{"formula": "Al17Cr12", "sg": "I-43m", "xc": "DFT (r2SCAN)", "Cr 3d electron count per atom (filled states)": 5.1, "chromium 3d band centre (filled states only, Fermi level at zero) [eV]": -2.08, "Al 3p electron count per atom (filled states)": 2.2, "aluminum 3p band centre (filled states only, Fermi level at zero) [eV]": -3.73}
{"formula": "RhY7S5", "sg": "Cmcm", "xc": "DFT (r2SCAN)", "Y 4d electron count per atom (filled states)": 2.1, "Rh 4d electron count per atom (filled states)": 8.4, "rhodium 4d band centre (filled states only, Fermi level at zero) [eV]": -2.32, "S 3p electron count per atom (filled states)": 4.6, "sulfur 3p band centre (filled states only, Fermi level at zero) [eV]": -5.39}